Computed values

Compound & Space group & System & Theory & Remark & Result \\
\hline
α-aluminum(III) oxide & R-3c, No. 167 & tantalum replacing aluminum, charge +1, spin 1/2, about C1 symmetry, nucleus: O with 3 Al at 1.85 to 1.99 Å and 1 Ta at 2.01 Å, 2.01 Å from the atom with the most spin & HSE & - & isotropic hyperfine parameter a for ¹⁷O 0.32 MHz; A_dip(¹⁷O) (A∥ = A_iso + 2A_dip) -7.43 MHz; ¹⁷O quadrupole coupling constant 2.65 MHz; quadrupolar asymmetry parameter η_Q 0.81; atomic spin population (Voronoi partitioning) 0.068 electrons; site-projected net spin of p character (PAW sphere) 0.019 electrons \\
c-elemental silicon & - & complex formed by a substitutional tellurium dopant and a substitutional bismuth dopant, charge 0, spin 1/2, about C3v symmetry, nucleus: Si with 4 Si at 2.36 Å, 4.48 Å from the atom with the most spin, mean of 3 alike, the lower in isotropic coupling's size of 2 such & PBEsol on HSE06 geometries & probably depends on the cell's size & atomic spin population (Voronoi partitioning) 0.002 electrons \\
the aqueous cleavage of the Si-O bond of SiF3-OSiF3 (a cluster model of SiO2) by HF2⁻ & - & 3 further explicit waters, etchant at 1 mol/L, associative path & ωB97M-V/SMD//B3LYP-D4 & this method missed its lab check; rough, as its top isn't a saddle & Gibbs energy of activation at 25 °C taken as the largest increase from the reactants or any preceding minimum 21.1 kJ mol⁻¹; log10 k (Eyring, per bond, k in s⁻¹, 25 °C, 1 M etchant) 9.1; common logarithm of the per-bond second-order rate constant k_2 in L mol⁻¹ s⁻¹ (Eyring theory, 25 °C, infinite dilution) 9.1 \\
a-Ga-Zn-O (cation ratio Ga:Zn = 1:1) & - & Zn atom (bonded to 4 O; 3.43 Å from the defect) at interstitial H (charge -1; as H on metal; nearest metals Ga at 1.6 Å, Ga at 2.5 Å, Zn at 2.7 Å, Ga at 2.8 Å and Zn at 3.0 Å) & r²SCAN & not checked against measurements; a learned potential made the glass; usually not the lowest form at this charge; includes a lasting rearrangement of the glass; without the cell's charged background, about 0.2 eV higher per unit of positive charge; with the core hole its sign may differ & initial-state chemical shift of the Zn 1s binding energy from its mean in the defect-free film -0.36 eV; initial-state Zn 1s core-level binding energy shift relative to the same atom in the defect-free structure -0.03 eV \\